Computed values

ZnO (zinc oxide), Te on the Zn site, Te doping level: 5.56% by hybrid DFT (HSE06) -> calculated occupied-unoccupied gap 1.262 eV
K2H2MnOF5 (P21/m, No. 11), neutral O-site vacancy, simulation box of 44 atoms by hybrid DFT (HSE06) (remark: not the ground state) -> calculated occupied-unoccupied gap 3.162 eV, total spin moment per cell 16 μ_B, max. atomic spin moment m_s 3.465 μ_B